DFT results

Ba<sub>2</sub>Si<sub>3</sub> [No. 63] by r2SCAN meta-GGA -> mean atomic volume 27.4 Å3/atom